AlH2(EtCp) adsorbed on Al/Co-terminated CoAl(110) / optB88-vdW//rev-vdW-DF2 (remark: the same calculation in rev-vdW-DF2 missed its lab check; some starts fell apart, so it may be short-lived) / adsorption energy E_ads (negative = bound): -3.64 eV / formation energy (reference species: Al(s), CH4(g), H2(g)): 3.90 eV